Simulation summary

According to r2SCAN, a dilute V impurity in B2 RhY has a heat of solution of V on Y's site of 0.74 eV, a heat of solution of V on Y's site at saturation of 1.05 eV, a change of volume by one atom of V on Y's site of -11.9 Å³ and a binding energy of V on Y's site with a vacancy of 0.07 eV.